rev-vdW-DF2 run on amorphous SiO₂ surface carrying 4.1 × 10¹⁴ OH/cm², band of the Si-O stretch of OH bonded to Si (mixed with the motion of the slab's own bonds; the lower in wavenumber of 2 such; one mode per cell) at the reacting site before the step O-H* + SiMe3Cl → O-SiMe2Cl* + CH4, simulation cell of 1.5 nm² (remark: one small patch, and a learned potential made the glass) finished: mean length of the bonds involved in the stretch = 1.649 Å
rev-vdW-DF2 run on clean 2×1-reconstructed Si(001) surface, band of the symmetric C-H stretch of CH3 bonded to Si (one mode per cell) at the reacting site after the step SiH3CH3(g) → SiH2CH3* + H* (at neighbouring atoms of two dimers in one row (bare Si and bare Ge)), simulation cell of 2.4 nm² (remark: the product may have lower forms) finished: mean length of the bonds involved in the stretch = 1.104 Å